Calculated properties

| Crystal | Space group | System | Functional | Total magnetization of the cell [Bohr magnetons] | Maximum atom-resolved spin moment [Bohr magnetons] |
|---|---|---|---|---|---|
| hafnia | Pca2_1 | substitutional H impurity at the O site (4-fold site), 12.5% H | r2SCAN+rVV10 | 1 | 0.197 |